Computed values

Compound  System  Method  Remark  Bader charge of the reacting Si atom at the transition state [e]  Bader charge of the reacting O atom at the transition state [e]  Bader charge of the reacting C atom at the transition state [e]  Bader charge of the reacting Cl atom at the transition state [e]
amorphous SiO2 with 1.4 free OH per nm²  ligand transfer O* + COCl2 → O-COCl* + Cl*, which hands Cl to a top Si atom (originally bonded to 4 O), 1.45 nm² cell  r2SCAN+rVV10  one patch of a glass that a learned potential made; the site is in a strained three-membered ring; the surface is metastable, as it has a lower form  3.29  -1.42  1.65  -0.52